DFT (PBEsol) run on zinc blende beryllium selenide in F-43m, Bi incorporated on the Se sublattice (Bi(Se)), 1 in 27 (remark: doubtful) finished: total spin magnetic moment of the cell = 0.250 μ_B, highest spin moment of any atom = 0.041 μ_B
HSE06 hybrid DFT run on BaSiSe3 in C2/m, (001) surface, 21.3 Å film finished: calculated band gap Eg = 3.2 eV